{"compound": "LaZn(110) deposited on Si(110)", "method": "r2SCAN+rVV10", "remark": "this method failed a lab check: work of separation", "work of separation W_sep [J m-2]": 2.83}
{"compound": "Hg₀.₅₆₂₅Zn₀.₄₃₇₅S₀.₆₈₇₅Te₀.₃₁₂₅/Hg₀.₃₇₅Zn₀.₁₂₅Cd₀.₅S₀.₅Se₀.₅ grown on InP(001)", "method": "HSE06 + SOC", "conduction-band offset (Hg₀.₃₇₅Zn₀.₁₂₅Cd₀.₅S₀.₅Se₀.₅ minus Hg₀.₅₆₂₅Zn₀.₄₃₇₅S₀.₆₈₇₅Te₀.₃₁₂₅) [eV]": -0.122, "valence-band offset (Hg₀.₅₆₂₅Zn₀.₄₃₇₅S₀.₆₈₇₅Te₀.₃₁₂₅ minus Hg₀.₃₇₅Zn₀.₁₂₅Cd₀.₅S₀.₅Se₀.₅) [eV]": 0.396, "calculated band gap Eg of Hg₀.₅₆₂₅Zn₀.₄₃₇₅S₀.₆₈₇₅Te₀.₃₁₂₅ [eV]": 0.798, "calculated band gap Eg of Hg₀.₃₇₅Zn₀.₁₂₅Cd₀.₅S₀.₅Se₀.₅ [eV]": 1.072}
{"compound": "interface between SrSi and ZnS(110)", "method": "DFT (r2SCAN)", "specific interface energy γi [J m-2]": -1.25}
{"compound": "Ta₃AlC₂(0001) on a LiB₃O₅(100) substrate", "method": "r2SCAN+rVV10 with HSE06 band edges", "remark": "this method failed a lab check: a barrier's change between two metals on one substrate", "n-type barrier height [eV]": 3.84, "p-type barrier height [eV]": 4.58}
{"compound": "IrO2 on 6H-SiC(0001)", "method": "DFT (r2SCAN)", "specific interface energy γi [J m-2]": -3.55}
{"compound": "largely disordered AgZn–Al₂O₃ interface, with 4.5 O/nm² at the interface", "method": "r2SCAN with HSE06 band edges", "remark": "a learned potential made the glass; doubtful", "p-type barrier height [eV]": 3.096}
{"compound": "WN(0001) on a MgO₂H₂(0001) substrate", "method": "r2SCAN+rVV10 with HSE06 band edges", "remark": "this method failed a lab check: a barrier's change between two metals on one substrate", "n-type barrier height [eV]": 5.58, "p-type barrier height [eV]": 0.97}
{"compound": "Mo(110) contact on 4H-SiC(0001) with C replaced by O at the interface", "system": "sheet concentration of 1.22×10¹⁴ atoms/cm²", "method": "hybrid DFT (HSE06)", "remark": "a coarse k-mesh; an idealized interface; the same calculation in r2SCAN failed its lab check on Si and Ge", "electron barrier change due to interface doping, ΦBn(doped) − ΦBn(clean) [eV]": -0.16}
{"compound": "CuGaS₂(103) deposited on CuBSe₂(103)", "method": "r2SCAN+rVV10", "ideal work of separation [J m-2]": 1.71, "d_min across the interface [Å]": 1.93, "interfacial dipole step Δ_dip [eV]": 0.48}
{"compound": "Fm-3m HfN(100) on P63/mmc Nd(0001)", "method": "r2SCAN+rVV10", "work of separation W_sep [J m-2]": 2.22, "minimum atom–atom distance between film and substrate [Å]": 2.67, "work function difference (HfN minus Nd) [eV]": -1.14}
{"compound": "Sn in place of Si at the interface of C54-TiSi2(010) on Si(001)", "system": "1.35×10¹⁴ per cm²", "method": "hybrid DFT (HSE06)", "remark": "the contact is strongly strained; an idealized interface; the same calculation in r2SCAN failed its lab check", "segregation energy relative to bulk silicon [eV]": -0.49, "E_interface − E_bulk(C54-TiSi₂) of the dopant [eV]": -0.89, "ΔE(Si → C54-TiSi₂) for the dopant, bulk to bulk [eV]": 0.40}
{"compound": "a-SiO₂/mostly crystalline HfO₂ interface with a 75/25 Zr/Sn mixed-oxide layer", "method": "r2SCAN with HSE06's opening", "remark": "a learned potential made the glass", "calculated band gap of the slab [eV]": 4.321}
{"compound": "interface between Sb and c-BN(001)", "method": "r2SCAN with HSE06 band edges", "remark": "this method failed its lab check", "n-type barrier height [eV]": 2.81, "p-type barrier height [eV]": 2.97}
{"compound": "F-43m AlP(100) on Pnma Sb2Se3(100)", "method": "r2SCAN+rVV10 with HSE06 band edges", "valence-band offset (AlP minus Sb₂Se₃) [eV]": -0.04, "conduction-band offset (AlP minus Sb₂Se₃) [eV]": 0.89}
{"compound": "interface between RhO₂ and 6H-SiC(0001)", "method": "r2SCAN with HSE06 band edges", "remark": "this method failed its lab check", "n-type barrier height [eV]": 1.66, "p-type barrier height [eV]": 1.25}
{"compound": "Lu(101̄0) deposited on ZrOS(100)", "method": "r2SCAN+rVV10", "remark": "this method failed a lab check: work of separation", "work of separation W_sep [J m-2]": 3.12}
{"compound": "Ge in place of Al, Ga or In at the interface of In0.5Al0.5P on In0.5Ga0.5P(001)", "system": "1.55×10¹⁴ per cm²", "method": "hybrid DFT (HSE06)", "interfacial segregation energy relative to bulk In₀.₅Ga₀.₅P [eV]": 0.00, "interfacial segregation energy relative to bulk In₀.₅Al₀.₅P [eV]": -0.01, "impurity energy difference (In₀.₅Al₀.₅P bulk minus In₀.₅Ga₀.₅P bulk) [eV]": 0.01}
{"compound": "Cr3Zr on amorphous Al2O3", "method": "r2SCAN with HSE06 band edges", "remark": "a learned potential made the glass; doubtful", "p-type barrier height [eV]": 4.647}
{"compound": "interface between CaSi and Cd₂SeTe(110)", "method": "r2SCAN with HSE06 band edges", "remark": "this method failed a lab check: a barrier's change between two contacts on one III–V crystal; this method failed a lab check: a barrier's change between two nitrides or other such compounds on Si or Ge", "n-type barrier height [eV]": -0.61, "p-type barrier height [eV]": 1.71}
{"compound": "F-43m BeS(100) on Cmcm SnSe(010)", "method": "r2SCAN+rVV10", "work of separation W_sep [J m-2]": 0.55, "minimum atom–atom distance between film and substrate [Å]": 2.30, "interface dipole (ID) [eV]": 1.38}
{"compound": "P41212 SiO2(100) on Fm-3m Rh(111)", "method": "r2SCAN+rVV10", "remark": "this method missed its lab check", "film-normal component of the film material's bulk static dielectric tensor": 4.10, "bulk electronic dielectric constant of the film material normal to the interface": 2.25}
{"compound": "In(101)/fluorite-structured ThO₂(111) interface", "method": "r2SCAN+rVV10", "separation between the metal and substrate slabs [Å]": 2.68}
{"compound": "interface between HfSi₂ and 3C-SiC(110)", "method": "DFT (r2SCAN)", "specific interface energy γi [J m-2]": 2.18}
{"compound": "Ta3W on amorphous SiO2", "method": "DFT (r2SCAN)", "remark": "a learned potential made the glass", "Φm,eff [eV]": 4.146, "work function of the separated electrode [eV]": 3.896}